Compound; Symmetry; Theory; Magnetic moment [Bohr magnetons per atom]
K4Sc3UTe8; #166; r²SCAN+rVV10; 0.19
EuB2C2; #140; r²SCAN; 0.00
Fe6Al2B; #225; r²SCAN; 1.60
LaVGe3; #194; r²SCAN; 0.00
RbNp(PO4)2; P-3; r²SCAN; 0.17
Fe8As; #139; r²SCAN; 2.39
MoMnRh14; #123; r²SCAN; 0.00
Cs2LiCu2Br6; #12; r²SCAN+U+rVV10; 0.00
NaYbAs2O7; C2; r²SCAN; 0.09
TaNbCrMn; #216; r²SCAN; 0.17
Li2Ba2TcO6; #166; r²SCAN; 0.09
TlPu(CO3)2; C2/c; r²SCAN; 0.00
Sr3LaCu2O8; #38; r²SCAN; 0.00
LaCrAsO; #129; r²SCAN; 0.00
Zn2InTeO6; C2/c; r²SCAN; 0.00
NbFe2Pd; P4/mmm; r²SCAN; 0.72
ZnCrN2; #122; r²SCAN; 0.50
La2Co2Zn15; #166; r²SCAN; 0.00
TlAgMn2Br6; C2/c; r²SCAN+U+rVV10; 0.00
Li3CeY2Se6; #12; r²SCAN; 0.08
YbOsB2; #62; r²SCAN; 0.00
Ti6AgBi; #38; r²SCAN; 0.00
Ta2Cr; #139; r²SCAN; 0.14
Ni6Ga2N; #123; r²SCAN; 0.03
V4MoAl; #123; r²SCAN; 0.00
V2Se; #12; r²SCAN; 0.00
W3MnB3; #63; r²SCAN; 0.27
LiAg2Cl4; Imma; r²SCAN; 0.00
La3RhZn; #69; r²SCAN; 0.04
MnPa4O10; #87; r²SCAN; 0.20
Rh2HfGa; #225; r²SCAN; 0.10
Yb3BiRu4O14; #166; r²SCAN; 0.03